Computed values

Mg2Pd3Zn6 (P-1) | DFT (r2SCAN) | average volume of magnesium atoms by Bader partitioning 5.7 Å^3 | average volume of palladium atoms by Bader partitioning 20.7 Å^3 | average volume of zinc atoms by Bader partitioning 14.8 Å^3
orthorhombic MnPd5Pt6 (Immm) | DFT (r2SCAN) | average Bader charge of Mn 1.10 e | average Bader charge of Pd 0.08 e | average Bader charge of Pt -0.25 e
monoclinic C16H17ClO2Sn (Cc) | r²SCAN+rVV10 | bulk/shear modulus ratio 2.32 | speed of longitudinal sound waves 3.25 km s⁻¹ | transverse sound velocity 1.70 km s⁻¹ | average sound velocity 1.90 km s⁻¹ | Debye temp. 258 K | minimum phonon thermal conductivity 0.77 W/(m·K)
rhombohedral MgAg8Ga6 (R-3) | DFT (r2SCAN) | unscreened Drude plasma energy 5.41 eV | minimum unscreened plasma energy over polarizations 5.18 eV | lowest plasmon frequency 10.24 eV | −ε1/ε2 at 633 nm 1.2 | solar absorptivity of the opaque material 21 % | visible light transmittance of a 10 nm film 20 %
orthorhombic Ca2MgSb2 (Cmc21) | r²SCAN+rVV10 | calculated direct gap Eg,dir with spin-orbit coupling included 1.02 eV
rhombohedral Y8SiTe3Se3 (R-3m) | r²SCAN+rVV10 | calculated fundamental gap including spin–orbit effects 0.00 eV
hexagonal LaPd4In6 (P-6m2) | DFT (r2SCAN) | average Bader charge of La 1.56 e | average Bader charge of Pd -0.87 e | average Bader charge of In 0.32 e
monoclinic ordered PdTe0.5Se1.5 (C2/m) | r²SCAN+rVV10 | Fermi-level DOS projected onto Pd 4d orbitals (per eV per Pd atom) 0.30 | Fermi-level DOS projected onto Te 5s orbitals (per eV per Te atom) 0.028 | Fermi-level DOS projected onto Te 5p orbitals (per eV per Te atom) 0.37 | Fermi-level DOS projected onto Se 4p orbitals (per eV per Se atom) 0.41